Simulation summary

## HfSiO4 [I41/amd], Sn migration by the interstitial mechanism, path: the lowest for long-range travel along one line, charge +4
hybrid DFT (HSE06) results
remark: a rival form or path lies close; not checked against measurements
lowest principal value of the saddle's elastic dipole less the ground state's orientation average (positive if it expands the crystal): -12.3 eV
middle principal value of the saddle's elastic dipole less the ground state's orientation average (positive if it expands the crystal): -1.0 eV
highest principal value of the saddle's elastic dipole less the ground state's orientation average (positive if it expands the crystal): 12.2 eV

## V_O in a-InGaZnO4 (cooling rate 3 K/ps), average of all samples
HSE06 (relaxed in HSE06) + transition-state theory with r2SCAN prefactors results
remark: a learned potential made the glass; not checked against measurements
log10 of the defect's diffusivity in cm²/s (charge +2, at 100 °C): -22.2
log10 of the defect's diffusivity in cm²/s (charge +2, at 200 °C): -17.7
log10 of the defect's diffusivity in cm²/s (charge +2, at 300 °C): -14.7
log10 of the defect's diffusivity in cm²/s (charge +2, at 400 °C): -12.7

## amorphous gallium zinc oxide with an atomic Ga:Zn ratio of 1:5, Ga atom (neighbours O at 1.81, 1.83, 1.88 and 1.92 Å; nearest metal Zn at 3.16 Å; 4.95 Å from the defect) at an O vacancy (charge +1; the missing O was bonded to 1 Ga and 3 Zn; nearest metals Zn at 1.4 Å, Zn at 2.1 Å, Zn at 2.2 Å, Ga at 2.3 Å and Zn at 3.4 Å)
HSE06 on r2SCAN geometries results
remark: not checked against measurements; a learned potential made the glass; this method's Ga and In couplings were 30 to 70% too small in two measured radicals; the isotropic part lacks core polarization; this form is never the stable one in HSE06
isotropic ⁶⁹Ga hyperfine coupling: 41.5 MHz
principal ⁶⁹Ga hyperfine value (smallest in size): 39.1 MHz
principal ⁶⁹Ga hyperfine value (middle in size): 39.3 MHz
principal ⁶⁹Ga hyperfine value (largest in size): 46.0 MHz

## IrCl2⁻ formation by electron attachment to gas-phase IrCl2Br with loss of a neutral bromine atom
CCSD(T)//ωB97X-D3(BJ) results
remark: not checked against measurements
thermochemical threshold energy at 0 K: -1.10 eV

## amorphous SiO2 with a surface OH density of 4.1 nm⁻², O atom (in C8H20HfO4; bonded to C and Hf; one of 3 alike) of reacted Hf(OEt)4 (split into C6H15HfO3 (on O) and C2H5O (on Si)), adsorbed at a surface density of 0.34 × 10¹⁴ per cm²
r2SCAN on r2SCAN+rVV10 geometries results
remark: one small patch, and a learned potential made the glass; the surface is metastable, as it has a lower form; other products may be lower
Bader charge of O (ground state): -1.21 e
Bader charge of O (with the core hole, counting its charge): -0.69 e
adsorbate's gain of Bader electrons with the core hole (which overstates the charge transfer): 0.10
range of the initial-state O 1s shifts over the like atoms (highest less lowest): 0.26 eV

## amorphous gallium zinc oxide with an atomic Ga:Zn ratio of 1:1, Zn atom (bonded to 4 O at 1.87 to 2.10 Å), pristine structure from quench run 2
DFT (r2SCAN) results
remark: such values missed their lab check; a learned potential made the glass
quadrupole coupling C_Q of ⁶⁷Zn: -30.8 MHz
field-gradient asymmetry η: 0.31

## atomic O adsorbed on bare Ru(10-10), coverage 1.09 per nm²
r2SCAN+rVV10 results
net Bader charge on the adsorbate: -0.89 e
work function change on adsorption: 0.14 eV
magnitude of the adsorbate's Hirshfeld spin moment: 0.00 μB

## monolayer MoS2 + 2.9 F/nm² adsorbed, reaction HF(g) → F(surface) + 1/2 H2(g), 1.40 nm² supercell
rev-vdW-DF2//r2SCAN+rVV10 results
remark: not checked against measurements; a rebuilt layer, which a real surface needn't reach; its electronic state is in doubt
mean reaction energy (from zero up to this coverage): 1.44 eV

## wurtzite Al0.67Sc0.33N containing 8.33 at.% gadolinium relative to total cations, fully relaxed, one Al28Sc16Gd4N48 SQS, uniform switching through the layered hexagonal (P6_3/mmc) structure
DFT (r2SCAN) results
remark: not checked against measurements
switching barrier: 115.6 meV per formula unit
energy of the reversed state relative to the start, with the dopants left in place: 4.9 meV per formula unit

## the reaction Mo(EtCp)2* → Mo(cyclo[C(CHCH3)CHCHCHCH])(EtCp)* + H* on Mo(110)
rev-vdW-DF2 results
remark: this method puts whole depositions too far uphill
reaction energy (each species adsorbed separately): -0.56 eV

## gas-phase dissociation GaMe2(iBu) → GaMe(iBu) + CH3
B2GP-PLYP-D3(BJ)//ωB97X-D3(BJ) results
remark: not checked against measurements
bond dissociation energy at 0 K: 3.17 eV

## WSi2 [I4/mmm], free-standing [001] NW (diameter 1.28 nm), 75 atoms per unit cell, composition W25Si50
PBEsol on rescaled r2SCAN geometries results
remark: this method missed its lab check on elements' work functions
work function: 4.48 eV

## amorphous In-Ga-Zn oxide (In:Ga:Zn = 3:1:2), In atom (bonded to 4 O; to 5 O without the defect; 2.14 Å from the defect) at an O vacancy (charge 0; the missing O was bonded to 4 In; nearest metals In at 1.7 Å, In at 2.1 Å, In at 2.2 Å, In at 2.4 Å and Ga at 3.4 Å)
DFT (r2SCAN) results
remark: not checked against measurements; a learned potential made the glass; includes a lasting rearrangement of the glass; with the core hole its sign may differ
initial-state In 1s binding-energy shift (relative to its element's mean in the defect-free film): 0.30 eV
initial-state In 1s binding-energy shift (relative to the same atom without the defect): -0.11 eV

## polar o-Hf0.5Zr0.5O2 with 6.25% of the cations replaced by Gd and 1.56% of the O sites left vacant as compensation, (001) film, -1% biaxial strain, Hf15Zr15Gd2O63 SQS cell, homogeneous polarization switching with polar and spacer layers interchanged
r2SCAN+rVV10 results
mean travel of the anions relative to the cations: 0.548 Å
effective charge of an anion over its travel: -2.00 e

## H-passivated Si(100)-2×1 with each dimer atom bonded to one H, reaction Si-H* + Si3H8 → Si-SiH2(SiH3)* + SiH4, surface cell area 1.18 nm²
rev-vdW-DF2//r2SCAN+rVV10 results
remark: r2SCAN+rVV10 missed its lab check on barriers
activation barrier (from the adsorbed state): 2.16 eV
transition-state energy (relative to the separated reactants): 1.71 eV

## clean (110) surface of tungsten, reaction [C5H13O2Si]* + Ru(tmm)(CO)3 → [C5H13O2Si]Ru(tmm)(CO)2* + CO (Ru(tmm)(CO)3 = tricarbonyl(trimethylenemethane)ruthenium) at a full inhibitor layer of trimethoxy(propyl)silane (bound by Si(nPr)(OMe)3 → SiC5H13O2* + CH2O* + ½ H2; 2.0 per nm²), surface cell area 1.48 nm², p = 10 Pa
transition-state theory on optB88-vdW//r2SCAN+rVV10 results
remark: not checked against measurements; an unconfirmed saddle; the separated products may be too high; with estimated vibrations
log10 of the net rate per site in s⁻¹, ignoring competing reactions (150 °C): -15.5
log10 of the net rate per site in s⁻¹, ignoring competing reactions (250 °C): -12.5
log10 of the net rate per site in s⁻¹, ignoring competing reactions (350 °C): -10.4

## polar-face SiO2/4H-SiC interface model 4, C atom (bonded to 1 O at 1.47 Å and 3 Si at 1.87 to 1.92 Å; 0.8 Å into the 4H-SiC from the interface at the C face (000-1) of 4H-SiC) in a stack
HSE06 ΔSCF results
remark: atoms' shifts narrowly missed their lab check; one small model of the interface
core-level C 1s binding-energy shift (relative to the mean line inside the 4H-SiC): 1.78 eV

## one Li atom on free-standing pristine monolayer 1H-MoSe2
r2SCAN+rVV10 results
remark: this method missed its lab check
binding energy (at its deepest site, against the free atom, positive if bound): 1.60 eV
energy relative to the free atom (at the transition state for passing through): 1.14 eV
energy relative to bulk Li (at its deepest site): 0.02 eV
energy relative to bulk Li (at the transition state for passing through): 2.76 eV

## β-Si3N4(0001) with a mixed termination of 6.0 NH2 nm⁻² and 6.0 NH nm⁻², etch step (*N)2(*NH)ZrF + H2O(g) → (*N)2ZrF(OH)···*NH2 (H2O adding across the Zr-N back bond (to *NH); Zr in place of the reacting Si atom; the site also has a dative bond to *NH), cell area 1.50 nm²
r2SCAN+rVV10 results
zero-point correction to the activation barrier (from the adsorbed state): -0.09 eV
zero-point correction to the transition-state energy (relative to the separated reactants): 0.04 eV
zero-point correction to the adsorption energy before reaction: 0.14 eV
zero-point correction to the reaction energy (from the separated reactants to the product): 0.14 eV

## interstitial H near the interface of amorphous Al2O3 on amorphous InGaZnO4, 0.4 Å into the amorphous InGaZnO4 from interface 2, bonded to 1 O at charge +1, bonded to 1 In at charge -1
hybrid DFT (HSE06) results
remark: one site in one model; one charge is only metastable; the glass itself may hold the carrier; its depth differs with its charge; this method missed its lab check; includes rebonding
mass-weighted displacement ΔQ between the charge states (+1/-1): 20.9 amu^½ Å

## H3O⁺-assisted cleavage of the Si-N bond in SiH2(NH2)-NHSiH3 (a model cluster for hydrogen-rich silicon nitride or polysilazane) by aqueous HF, associative mechanism, 3 additional explicit waters, preformed etchant complex at 1 mol/L
ωB97M-V/C-PCM//B3LYP-D4 results
remark: this method missed its lab check
Gibbs energy of the reactant complex relative to the separated reactants (25 °C): -30.6 kJ/mol
Gibbs energy of the first intermediate relative to the separated reactants (adduct, 25 °C): -36.1 kJ/mol
Gibbs energy of the second transition state relative to the separated reactants (4 H transfers, 25 °C): -15.5 kJ/mol
Gibbs energy of the second intermediate relative to the separated reactants (adduct, 25 °C): -69.1 kJ/mol
Gibbs energy of the third transition state relative to the separated reactants (Si-F forms and H transfer, 25 °C): -46.0 kJ/mol
Gibbs energy of the third intermediate relative to the separated reactants (adduct, 25 °C): -76.5 kJ/mol

## AlAs [F-43m], in tension along [111], other stresses relaxed
DFT (r2SCAN) results
Young's modulus (at small strain): 140 GPa

## polar Pca2_1 Hf0.5Zr0.5O2(001) slab between the (110) faces of two molybdenum electrodes shorted together, 8 cation planes thick, ordered alloy, bcc Mo strained to fit the film, abrupt single-domain model, polarization counted from cubic fluorite, with 1/2 N added for each outermost cation at its top interface, polarized away from the top interface, at the interface that the polarization points away from
r2SCAN+rVV10 results
remark: not checked against measurements
distance from the film's outermost cations to the electrode's first plane: 2.94 Å
buckling of the electrode's first plane: 0.40 Å
Bader charge of the nearer half of the electrode: 7.56 e/nm²
mean Bader charge of the film's outermost N: -1.46 e
mean Bader charge of the film's outermost O: -1.21 e
greatest height of the film's N beyond its outermost cations: 1.63 Å

## amorphous indium gallium oxide with an atomic In:Ga ratio of 1:2, O atom (bonded to 3 Ga; 2.78 Å from the defect) at an O vacancy holding two H (charge +2; as one H on metal and a hydroxyl; the missing O was bonded to 4 Ga; nearest metals Ga at 1.8 Å, Ga at 2.0 Å, Ga at 2.2 Å, Ga at 2.2 Å and Ga at 3.3 Å)
LAK on r2SCAN geometries results
remark: such values missed their lab check; a learned potential made the glass
quadrupole coupling C_Q of ¹⁷O: 5.96 MHz

## NCCN(a) → CCN(a) + N(a) on the Rh(111) facet
rev-vdW-DF2 results
remark: not checked against measurements
reaction energy (each species adsorbed separately): -1.03 eV

## SiF3 adsorbed on (112)-oriented, Si-terminated tetragonal MoSi2 after predeposition of 7.3 Si atoms per nm², supercell area of 1.24 nm²
rev-vdW-DF2 results
remark: this method missed its lab check on clean surfaces; the surface itself rearranges; the layer rearranges into a lower form than its reference; the search may have missed a lower arrangement of the layer
formation energy (against HF(g), SiH4(g) and H2(g)): -4.51 eV
change in adsorption energy from the clean surface (positive if weaker): 0.11 eV

## gaseous GeCl2(CO), name: carbonyldichlorogermanium
CCSD(T)//ωB97X-D3(BJ) results
remark: not checked against measurements
vertical ionization energy: 10.16 eV
adiabatic ionization energy: 9.55 eV
vertical electron affinity: 0.57 eV
adiabatic electron affinity: 1.31 eV
anion vertical detachment energy: 1.91 eV

## monoclinic HfO2, Mg_Hf–Vac_O pair, charge +1, spin 1/2, on the O site with 3 Hf at a mean 2.08 Å, about C1 symmetry, nucleus: Hf with 7 O at 2.08 to 2.29 Å, 3.88 Å from the atom with the most spin
hybrid DFT (HSE06) results
remark: this charge is never the stable one
net spin on the atom (in its Voronoi cell): -0.002 electrons
net d spin on the atom (in its PAW sphere): -0.001 electrons

## tmeda adsorbed on Si-terminated CoSi2(111) precovered with 16.1 Si per nm², 1.12 nm² cell, tmeda: tetramethylethylenediamine
RPBE//rev-vdW-DF2 results
remark: the same calculation in rev-vdW-DF2 missed its lab check on clean surfaces
adsorption energy (negative if bound): 0.71 eV
change in adsorption energy from the clean surface (positive if weaker): 0.65 eV

## 4H-SiC, Ge_Si–H_i pair, 4H polytype, charge +1, Cs symmetry, local vibrational mode: the 2nd highest of 2, a bend or wag of H across its bond to C
DFT (r2SCAN) results
isotope shift of the harmonic wavenumber (³⁰Si in place of ²⁸Si at a Si 1.78 Å from the defect's H): -3.3 cm-1

## CoCl2(a) → CoCl(a) + Cl(a) on the Co(0001) facet
harmonic transition-state theory on optB88-vdW//rev-vdW-DF2 results
remark: the same calculation in rev-vdW-DF2 missed its lab check on barriers; it probably has a faster way to split
log10 of the forward rate constant in s⁻¹ (200 °C): 9.9
log10 of the forward rate constant in s⁻¹ (300 °C): 10.4
log10 of the forward rate constant in s⁻¹ (400 °C): 10.7
log10 of the backward rate constant in s⁻¹ (300 °C, per site at unit coverages): 10.7
log10 of the reaction probability per collision from the gas (300 °C): 0.0

## wurtzite GaN [P63mc], interstitial N next to interstitial N, charge +1, spin 1/2, about C1 symmetry, nucleus: Ga with 4 N at 1.93 to 1.94 Å, 2.72 Å from the atom with the most spin
hybrid DFT (HSE06) results
quadrupole coupling eQVzz/h of ⁶⁹Ga: 16.0 MHz
field-gradient asymmetry η: 0.61
net spin on the atom (in its Voronoi cell): 0.006 electrons
net s spin on the atom (in its PAW sphere): 0.003 electrons
net p spin on the atom (in its PAW sphere): 0.004 electrons
net d spin on the atom (in its PAW sphere): 0.002 electrons